Computed values

We ran transition-state theory on r2SCAN+rVV10 on the reaction O-H* + BuCHCH2 → O-(BuCHCH2·H)* (BuCHCH2 = 1-hexene) on amorphous HfO2 with 6.7 OH per nm² (1.19 nm² cell, gas at 10 Pa) (remark: this method missed its lab check on sticking probabilities; includes a surface proton's move; one patch of a glass that a learned potential made; the product can fall back, so it assumes a further step that takes 1 s) and found that its log10(net TOF / s⁻¹) at 150 °C, without competing reactions is -11.8, its log10(net TOF / s⁻¹) at 250 °C, without competing reactions is -10.1, its log10(net TOF / s⁻¹) at 350 °C, without competing reactions is -10.3 and its log10(net TOF / s⁻¹) at 450 °C, without competing reactions is -11.0.
We ran transition-state theory on r2SCAN+rVV10 on the reaction HfCp(NMe2)3 → C11H22HfN3* + H* (by C-H scission; HfCp(NMe2)3 = (cyclopentadienyl)tris(dimethylamido)hafnium) at a full inhibitor layer of iodoethane (bound by EtI → C2H4* + I* + ½ H2; 2.5 per nm²) on clean Ru(0001) surface (1.57 nm² cell, gas at 10 Pa) (remark: not checked against measurements; a product has no bond to the surface, and might desorb; an unconfirmed saddle; assumes that the H is carried off; with estimated vibrations) and found that its log10(net TOF / s⁻¹) at 150 °C, without competing reactions is -3.9, its log10(net TOF / s⁻¹) at 250 °C, without competing reactions is -4.5 and its log10(net TOF / s⁻¹) at 350 °C, without competing reactions is -4.9.
We ran transition-state theory on optB88-vdW//r2SCAN+rVV10 on the reaction O-[C4H12NSi]* + Ru(EtCp)2 → O-Ru(EtCp)* + [C4H12NSi]EtCp (Ru(EtCp)2 = bis(ethylcyclopentadienyl)ruthenium) at a full inhibitor layer of bis(dimethylamino)dimethylsilane (bound by SiMe2(NMe2)2 + H* → SiC4H12N* + C2H7N; 0.7 per nm²) on methyl-functionalized amorphous SiO2 (model of SiOCH) with 2.8 Si-CH3/nm² and 1.4 OH/nm² (1.45 nm² cell, gas at 10 Pa) (remark: not checked against measurements; a higher saddle may lie on the way; from a constrained structure, not a true saddle; one patch of a glass that a learned potential made; the slab may have a lower form; with estimated vibrations) and found that its log10(net TOF / s⁻¹) at 150 °C, without competing reactions is -36.3, its log10(net TOF / s⁻¹) at 250 °C, without competing reactions is -28.9 and its log10(net TOF / s⁻¹) at 350 °C, without competing reactions is -24.2.
When the reaction BuPO3H2 → O2P(OH)Bu* + H* (by O-H scission; BuPO3H2 = butylphosphonic acid) on amorphous Al2O3 film surface with an areal OH density of 7.2/nm² (1.11 nm² cell, gas at 10 Pa) is calculated with transition-state theory on ωB97M-V//r2SCAN+rVV10 (remark: r2SCAN+rVV10 missed its lab check on sticking probabilities; one patch of a glass that a learned potential made; other bonds change too; the product can fall back, so it assumes a further step that takes 1 s; the slab has a lower form; with estimated vibrations), the log10(net TOF / s⁻¹) at 150 °C, without competing reactions is -0.9, the log10(net TOF / s⁻¹) at 250 °C, without competing reactions is -0.3, the log10(net TOF / s⁻¹) at 350 °C, without competing reactions is 0.1 and the log10(net TOF / s⁻¹) at 450 °C, without competing reactions is -0.1.
We ran transition-state theory on optB88-vdW//r2SCAN+rVV10 on the reaction Si2Cl6 → Si(SiCl3)Cl2* + Cl* at a full inhibitor layer of (dimethylamino)trimethylsilane (bound by SiMe3(NMe2) → SiC5H14N* + ½ H2; 2.0 per nm²) on clean W(110) surface (1.48 nm² cell, gas at 10 Pa) (remark: not checked against measurements; from a constrained structure, not a true saddle; other bonds change too; the inhibitors move aside, over an unknown barrier; the top may be a constrained point on the way into the layer; with estimated vibrations) and found that its log10(net TOF / s⁻¹) at 250 °C, without competing reactions is -5.4, its log10(net TOF / s⁻¹) at 400 °C, without competing reactions is -4.4 and its log10(net TOF / s⁻¹) at 550 °C, without competing reactions is -3.7.
We ran transition-state theory on HSE06-D3(BJ)//r2SCAN+rVV10 on the reaction [CHO2]* + Hf(NMe2)4 → NMe2* + [CHO2]Hf(NMe2)3 (Hf(NMe2)4 = tetrakis(dimethylamido)hafnium) at a full inhibitor layer of HCOOH (bound by HCOOH + NH2* → CHO2* + NH3; 4.3 per nm²) on amorphous Si3N4, surface groups: 4.3 NH2/nm² + 4.3 NH/nm² (1.16 nm² cell, gas at 10 Pa) (remark: not checked against measurements; an unconfirmed saddle; its edge-sharing tetrahedra may be unusually reactive; one patch of a glass that a learned potential made; other bonds change too; the slab has a lower form; with estimated vibrations) and found that its log10(net TOF / s⁻¹) at 150 °C, without competing reactions is -4.9, its log10(net TOF / s⁻¹) at 250 °C, without competing reactions is -4.9 and its log10(net TOF / s⁻¹) at 350 °C, without competing reactions is -5.0.
When the reaction HfCp2Me2 → Hf(C5H5)2Me* + Me* (HfCp2Me2 = bis(cyclopentadienyl)dimethylhafnium) on amorphous TiO2 film surface with an areal OH density of 4.1/nm² (1.46 nm² cell, gas at 10 Pa) is calculated with transition-state theory on rev-vdW-DF2//r2SCAN+rVV10 (remark: this method missed its lab check on sticking probabilities; a lower path may exist; one patch of a glass that a learned potential made; the product can fall back, so it assumes a further step that takes 1 s; with estimated vibrations), the log10(net TOF / s⁻¹) at 150 °C, without competing reactions is -1.8, the log10(net TOF / s⁻¹) at 250 °C, without competing reactions is -4.5, the log10(net TOF / s⁻¹) at 350 °C, without competing reactions is -6.4 and the log10(net TOF / s⁻¹) at 450 °C, without competing reactions is -7.7.